First-principles data

According to r2SCAN meta-GGA, Gd2O15W4 in P-1 has a 24 component of the elastic stiffness tensor in Voigt notation of -1.7 GPa, a 25 component of the elastic stiffness tensor in Voigt notation of 2.1 GPa, a 26 component of the elastic stiffness tensor in Voigt notation of 7.0 GPa, a 34 component of the elastic stiffness tensor in Voigt notation of 5.8 GPa, a 35 component of the elastic stiffness tensor in Voigt notation of -0.1 GPa and a 36 component of the elastic stiffness tensor in Voigt notation of -4.2 GPa.
According to r2SCAN meta-GGA, F3O2Rh2 in C2/c has a 44 component of the elastic stiffness tensor in Voigt notation of 110 GPa, a 55 component of the elastic stiffness tensor in Voigt notation of 43.3 GPa, a 66 component of the elastic stiffness tensor in Voigt notation of 58.7 GPa, a 15 component of the elastic stiffness tensor in Voigt notation of 22.5 GPa, a 25 component of the elastic stiffness tensor in Voigt notation of -12.4 GPa and a 35 component of the elastic stiffness tensor in Voigt notation of -12.0 GPa.
At the r2SCAN meta-GGA level, Ca2La2Rh in P4/mmm shows a 11 component of the elastic stiffness tensor in Voigt notation of 71.1 GPa, a 12 component of the elastic stiffness tensor in Voigt notation of 23.2 GPa, a 13 component of the elastic stiffness tensor in Voigt notation of 19.1 GPa, a 33 component of the elastic stiffness tensor in Voigt notation of 53.2 GPa, a 44 component of the elastic stiffness tensor in Voigt notation of 13.7 GPa and a 66 component of the elastic stiffness tensor in Voigt notation of 16.8 GPa.
According to r2SCAN+rVV10, C16H16CuN2O5 in P-1 has a 44 component of the elastic stiffness tensor in Voigt notation of 15.8 GPa, a 55 component of the elastic stiffness tensor in Voigt notation of 7.2 GPa, a 66 component of the elastic stiffness tensor in Voigt notation of 3.3 GPa, a 14 component of the elastic stiffness tensor in Voigt notation of 1.1 GPa, a 15 component of the elastic stiffness tensor in Voigt notation of -0.6 GPa and a 16 component of the elastic stiffness tensor in Voigt notation of -0.1 GPa.